* Cl elimination from adsorbed SiHCl$_{3}$ to adsorbed SiHCl$_{2}$ on Si-terminated NbSi$_{2}$(10-12) already carrying 9.1 Cl/nm², cell cross-section 1.53 nm^2: rev-vdW-DF2 (remark: the layer has a lower arrangement that the search missed; the surface itself rearranges; counts from the reactant's rearranged layer; the top may be too high, as its layer is in a higher form than the reactant's; the search may have missed a lower arrangement of the layer; may include a further rebuilding of the surface) breaking Cl-Si bond distance at the TS 2.38 angstrom, magnitude of the imaginary frequency at the transition state in the rigid-slab approximation 38 1/cm, q$_{Bader}$(ads) at the TS -0.36 e, zero-point energy correction to the forward activation energy -0.02 eV